DFT results

According to r2SCAN, tetragonal ordered Mg0.5Zn0.5S [I-42d, tetragonal] has a mean on-site force constant Φii of Mg of 116 N/m, a mean on-site force constant Φii of Zn of 107 N/m and a mean on-site force constant Φii of S of 141 N/m.